Calculated properties

We ran r²SCAN on zb-ZnO:Na,Al with Na on 4.17% and Al on 4.17% of cation sites (stress-free, one quasi-random Zn44Na2Al2O48 cell) (remark: not checked against measurements) and found that its unit-cell parameter a is 4.558 Å.
We ran LDA on polar orthorhombic (Pca21) ZrO2 with Al on 3.12% of the cation sites and Cl on 1.56% of the anion sites (stress-free, one quasi-random Zr31AlO63Cl cell) (remark: not checked against measurements) and found that its unit-cell parameter a is 5.233 Å, its unit-cell edge b is 5.018 Å and its lattice parameter c is 5.038 Å.
When ZnO with dual cation substitution by Li (16.7%) and Ga (16.7%) in the layered-hexagonal (h-BN-type) phase, layers held planar (stress-free, one quasi-random Zn32Li8Ga8O48 cell) is calculated with r2SCAN+rVV10 (remark: not checked against measurements), the unit-cell parameter a is 3.403 Å and the lattice parameter c is 4.351 Å.
When GaN with dual cation substitution by Be (16.7%) and Zr (16.7%) in the layered-hexagonal (h-BN-type) phase, layers held planar (stress-free, one quasi-random Ga32Be8Zr8N48 cell) is calculated with r2SCAN+rVV10 (remark: not checked against measurements), the unit-cell parameter a is 3.298 Å and the lattice parameter c is 4.775 Å.